Calculated properties

L12 PdCu₃ (Pm-3m, #221)
functional: HISS
density of states within about 0.2 eV of the Fermi level: 0.239 states/eV per atom
mean Fermi velocity: 10.68 10⁵ m/s

SrRh₂Zn₂(100) (I4/mmm, #139), 8.5 Å thin film
functional: HSE06
density of states within about 0.2 eV of the Fermi level: 0.384 states/eV per atom

Pd₂Te₂SeS (P3m1, #156), 2D sheet, 2 layers thick
functional: HISS
density of states within about 0.2 eV of the Fermi level: 0.321 states/eV per atom

Co₄Ni₅(001) (I4/mmm, #139), 6.9 Å thin film
functional: r²SCAN+rVV10
density of states within about 0.2 eV of the Fermi level: 0.999 states/eV per atom
spin polarisation near the Fermi level: -71.92 %
largest spin moment on one atom: 2.100 μB

Rh₅In₆(001) (Immm, #71), 20.3 Å thin film
functional: r2SCAN
density of states within about 0.2 eV of the Fermi level: 0.424 states/eV per atom

Hf2ZnC (R-3m), (11-20) surface, 9.7 Å film
functional: r2SCAN
density of states within about 0.2 eV of the Fermi level: 0.601 states/eV per atom

Ir₂Co(100) (C2/m, #12), 4.7 Å thin film
functional: PBEsol
density of states within about 0.2 eV of the Fermi level: 1.563 states/eV per atom
spin polarisation near the Fermi level: -16.12 %
largest spin moment on one atom: 1.145 μB

Ba₆Mg₅Ag(010) (Cmmm, #65), 9.0 Å thin film
functional: N12
remark: doubtful
density of states within about 0.2 eV of the Fermi level: 1.212 states/eV per atom